When CaMgAsN3 (P21) is calculated with rMGGAC (remark: doubtful), the hole mass (harmonic mean over directions) is 2.094 m_e.

When Sc2Cd (Cmcm) is calculated with HSE06, the calculated band gap is 0.00 eV.

We ran PET-MAD-S 1.6 (machine-learned potential) on BaCu2InSn (I-4m2) and found that its formation energy is -0.27 eV/atom.

When hexagonal YPd2Al (P6_3/mmc) is calculated with r2SCAN+SOC, the volume is 18.7 Å³/atom.